Calculated properties

Compound & Symmetry & Case & Method & Result \\
\hline
Ti2Pt3Zn & C2/m & (100) surface, 8.2 Å film & DFT-LDA & mean density of states in a window of roughly ±0.2 eV centred on E$_F$ 0.837 states/eV per atom; spin polarisation near the Fermi level 1.70 %; largest on-site spin moment 0.068 Bohr magnetons \\
cubic GaCoRuGe & F$\bar{4}$3m & - & r²SCAN & mean density of states in a window of roughly ±0.2 eV centred on E$_F$ 0.415 states/eV per atom; average band velocity magnitude at E$_F$ 2.687 10⁵ m/s \\
(100) tetragonal Ag$_4$BaSb$_2$ surface & P4$_2$/mnm & 8.5 Å thick film & vdW-DF3-opt2 & mean density of states in a window of roughly ±0.2 eV centred on E$_F$ 0.239 states/eV per atom \\
(100) monoclinic Au$_8$Pd$_2$Y surface & C2/m & 14.4 Å thick film & r²SCAN & mean density of states in a window of roughly ±0.2 eV centred on E$_F$ 0.341 states/eV per atom \\